First-principles data

We ran r²SCAN on an O atom (bonded to 1 In, 1 Ga and 1 Zn; 3.55 Å from the defect) at interstitial H (charge -1; as H on metal; nearest metals Zn at 1.6 Å, Zn at 1.8 Å, Ga at 3.0 Å, Zn at 3.4 Å and Zn at 3.4 Å) in a-InGaZnO₄ (cooling rate 3 K/ps) (remark: not checked against measurements; a learned potential made the glass; usually not the lowest form at this charge; includes a lasting rearrangement of the glass; without the cell's charged background, about 0.2 eV higher per unit of positive charge; with the core hole its sign may differ) and found that its initial-state O 1s binding-energy shift (relative to its element's mean in the defect-free film) is 0.16 eV and its initial-state O 1s binding-energy shift (relative to the same atom without the defect) is -0.11 eV.